CoPtNi2Al2 (P4mm), Ru_{Co}, 1-in-4 replacement
functional: r2SCAN
unit-cell parameter a: 2.804 angstrom
c lattice constant: 9.405 angstrom
volumetric strain based on volume per atom: 1.169 %

Cs3NaTe4 (Immm)
functional: HISS+SOC
calculated smallest direct gap: 1.679 eV
hole eff. mass (directional harmonic avg.): 1.189 m_e